DFT results

W5Mo [P4/mmm], vanadium substituting for tungsten (site 3 of 3), site fraction 1/20
functional: GGA-PBEsol
substitution energy: -0.39 eV

Mg2RuIn [P6_3/mmc], tin substituting for indium, site fraction 1/8
functional: MS-B86bl
remark: doubtful: it includes the strain energy of another functional's geometry
substitution energy: -0.48 eV

Hf2NiAsP [P6_3/mmc], silver substituting for nickel, site fraction 1/6
functional: MACE-MPA-0 (machine-learned potential)
substitution energy: 3.05 eV

Mg3Cd4Se2Te5 [P1], gallium substituting for cadmium (site 1 of 4), site fraction 1/8
functional: rSCAN
remark: doubtful: it includes the strain energy of another functional's geometry
substitution energy: 1.22 eV

Ta2Mo2CN [P-3m1], boron substituting for carbon, site fraction 1/4
functional: AM05
remark: doubtful: it includes the strain energy of another functional's geometry
substitution energy: 0.37 eV

D019 MoCo3, rhodium substituting for cobalt, site fraction 1/18
functional: r²SCAN
substitution energy: -0.38 eV

SrCu2O3 [Pmmn], arsenic substituting for oxygen (6-fold site), site fraction 1/24
functional: HSE
remark: doubtful: it includes the strain energy of another functional's geometry
substitution energy: 5.45 eV

Ruddlesden-Popper Ba2ZrO4, germanium substituting for oxygen (next to 1 Zr), site fraction 1/20
functional: vdW-DF2
remark: doubtful: it includes the strain energy of another functional's geometry
substitution energy: 8.56 eV

In2GaSe2S [P3m1], bromine substituting for selenium (site 2 of 4), site fraction 1/16
functional: r2SCAN+rVV10
substitution energy: 0.70 eV

Cu3Sn [I4/mmm], Au substituting for Cu (site 2 of 2), 1 in 24
functional: GAM
remark: doubtful: it includes the strain energy of another functional's geometry
substitution energy: 0.17 eV

Ba2ZrSnO6 [Fm-3m], lead substituting for tin, site fraction 1/4
functional: r2SCAN+rVV10
substitution energy: 3.11 eV

Hf3ZrO [P1], phosphorus substituting for oxygen (next to 5 Hf and 1 Zr), site fraction 1/6
functional: GGA-PBEsol
substitution energy: 4.19 eV

In3Ga2AlAs6 [P2], magnesium substituting for indium (site 2 of 2), site fraction 1/6
functional: PET-OMAD-S (machine-learned potential)
substitution energy: -0.12 eV

chalcopyrite CuBS2, bromine substituting for sulfur, site fraction 1/16
functional: r2SCAN+D4
remark: doubtful: it includes the strain energy of another functional's geometry
substitution energy: 2.25 eV

Y3Zn2Ga4 [C2/m], cadmium substituting for gallium (next to 2 Ga and 1 Zn), site fraction 1/12
functional: r²SCAN
substitution energy: 0.82 eV

gallium monosulfide [R-3m], copper substituting for gallium, site fraction 1/14
functional: rVV10
substitution energy: 1.42 eV